Crystal	Case	Method	Remark	Result
sinoite (Si₂N₂O)	F replacing O neighboring a vacant Si site, charge -2, spin 1/2, about C1 symmetry, nucleus: Si with 1 O at 1.63 Å and 3 N at 1.68 to 1.76 Å, 1.68 Å from the atom with the most spin, mean of 2 alike	PBEsol on HSE06 geometries	-	net spin within the atom's Voronoi cell 0.008 electrons
the reaction CH3C(CH2)N* → CH3C(CH)N* + H* on Mo(110)	-	harmonic transition-state theory on RPBE//rev-vdW-DF2	-	log₁₀ of the forward rate constant k_f (s⁻¹) at 200 °C 9.3; log₁₀ of the forward rate constant k_f (s⁻¹) at 300 °C 10.0; log₁₀ of the forward rate constant k_f (s⁻¹) at 400 °C 10.5; log10(k_rev/s⁻¹) at 300 °C, per site at unit coverages 5.4
product complex of the gas-phase silylation CoCp(CO)2 + SiH4 → Co(SiH3)(CO)2 + CpH	singlet	ωB97X-D3(BJ)	-	relative entropy at 298 K and 1 bar (vs. separated reactants) -154.0 J/(mol K); C–Si bond length (additional bond between the reactants) 2.67 Å; C-Si Mayer bond order (extra bond between the reactants) 0.14; q_Hirshfeld (first reactant fragment) 0.04 e
Al₂O₃/In₀.₅Ga₀.₅As(001) stack (cation-terminated substrate)	In atom (bonded to 3 O at 2.08 to 2.29 Å and 2 As at 2.64 to 2.76 Å; 0.3 Å into the In0.5Ga0.5As from the interface) in a stack	r2SCAN ΔSCF on HSE06 geometries	atoms' shifts narrowly missed their lab check; one small model of the interface; the alloy is an ordered stand-in	In 3d BE shift (reference: mean peak position inside the In₀.₅Ga₀.₅As) 0.00 eV